According to BLYP, the (100) surface of Fe2Ni [Pnma, no. 62] (10.0 Å film) has a net magnetic moment μ of 2.0 μB per atom.
According to r²SCAN, EuTiO3Cl [C2/m, no. 12] has a net magnetic moment μ of 1.0 μB per atom.
According to r²SCAN, the (100) surface of ZrCoPt2 [I4/mmm, no. 139] (3.9 Å film) has a net magnetic moment μ of 0.4 μB per atom.
According to LDA, the (100) surface of MgMnCu2S4 [I-42m, no. 121] (10.6 Å film) has a net magnetic moment μ of 0.5 μB per atom.
According to HSE12, FeCo6Pd [P3m1, no. 156] (remark: doubtful: the run may have ended in a false, metastable or unconverged electronic or spin state) has a net magnetic moment μ of 1.9 μB per atom.
At the HISS level, Rh2NiAl [Fm-3m, no. 225] shows a net magnetic moment μ of 0.6 μB per atom.
According to HISS, a free-standing 2D crystal of Ti2ZrMoTe8 [P2/m, no. 10] (2 layers) (remark: not the ground state) has a net magnetic moment μ of 0.2 μB per atom.
At the r2SCAN+rVV10 level, the (100) surface of Tl2MnSiSe4 [I-42m, no. 121] (7.9 Å film) (remark: not the ground state) shows a net magnetic moment μ of 0.6 μB per atom.
According to HSE, the (11-20) surface of CoPt2O6 [P-31m] (10.2 Å film) has a net magnetic moment μ of 0.4 μB per atom.
According to r2SCAN+rVV10, Co2Pd2Ni5 [C2/m, no. 12] has a net magnetic moment μ of 0.9 μB per atom.
At the PBEsol+SOC level, a free-standing 2D crystal of HfZrVS6 [R3, no. 146] (2 layers) shows a net magnetic moment μ of 0.1 μB per atom.
At the r²SCAN level, Hf7TiTa4Fe4 [C2/m, no. 12] shows a net magnetic moment μ of 0.2 μB per atom.